Task: estimate the r2SCAN+rVV10 result for Zn on S's site in free-standing monolayer 2H-MoS2 (remark: not checked against measurements).
Answer: formation energy when neutral (from hcp Zn and α-S) 3.57 eV

Q: What does r2SCAN+rVV10 give for isolated iron adatom on an unsupported 2H-MoTe2 monolayer (remark: the same atoms are lower as another defect; not checked against measurements)?
A: The formation energy when neutral (from bcc Fe) is 3.21 eV.

Task: estimate the r2SCAN+rVV10 result for Pd adatom defect on a suspended 1T-HfSe2 monolayer (remark: not checked against measurements).
Answer: formation energy when neutral (from fcc Pd) 0.80 eV

Q: What does rev-vdW-DF2 give for isolated cesium adatom on an unsupported 2H-WSe2 monolayer (remark: depends on the cell's size; not checked against measurements)?
A: The formation energy when neutral (from bcc Cs) is -0.58 eV.

Q: What does HSE06 give for substitutional Cr on the W site of freestanding single-layer Janus WSSe (2H phase) (remark: a hybrid suits the metal reservoir poorly; not checked against measurements)?
A: The formation energy when neutral (from bcc Cr and bcc W) is 1.40 eV.

Q: What does r2SCAN+rVV10 give for Co adatom defect on a suspended 1T-SnS2 monolayer (remark: the adatom has sunk in, nearly as a split interstitial; not checked against measurements)?
A: The formation energy when neutral (from hcp Co) is 0.90 eV.

Task: estimate the rev-vdW-DF2 result for As_Se point defect in suspended monolayer 1T-SnSe2 (remark: a lower bound, as the guest's own compounds aren't counted; not checked against measurements).
Answer: formation energy when neutral (Sn-rich, with As from solid As) 1.26 eV and formation energy when neutral (Se-rich, with As from solid As) 1.66 eV

Q: What does HSE06 give for Zn_Hf point defect in suspended monolayer 1T-HfS2 (remark: not checked against measurements)?
A: The formation energy when neutral (from hcp Zn and hcp Hf) is 5.60 eV.

Q: What does HSE06 give for substitutional point defect Ru_N in an unsupported h-BN monolayer (remark: depends on the cell's size; a hybrid suits the metal reservoir poorly; not checked against measurements)?
A: The formation energy when neutral (from hcp Ru and N2 gas) is 7.70 eV.

Q: What does HSE06 give for titanium occupying one tungsten site in a single layer of 2H-WS2 in vacuum with both in-plane lattice constants reduced by 2% (remark: a lower bound, as the guest's own compounds aren't counted; not checked against measurements)?
A: The formation energy when neutral (W-rich, with Ti from hcp Ti) is 0.00 eV and the formation energy when neutral (S-rich, with Ti from hcp Ti) is -2.70 eV.

Task: estimate the HSE06 result for substitutional CH3 on the Se site in a freestanding 2H-MoSe2 monolayer (remark: the same atoms are lower as another defect; not checked against measurements).
Answer: formation energy when neutral (from graphite, H2 gas and solid Se) 2.87 eV

Task: estimate the r2SCAN+rVV10 result for Fe at the Pd site of monolayer PdSe2 in the pentagonal phase (free-standing) (remark: a lower bound, as the guest's own compounds aren't counted; not checked against measurements).
Answer: formation energy when neutral (Se-rich, with Fe from bcc Fe) 0.37 eV and formation energy when neutral (Pd-rich, with Fe from bcc Fe) 0.88 eV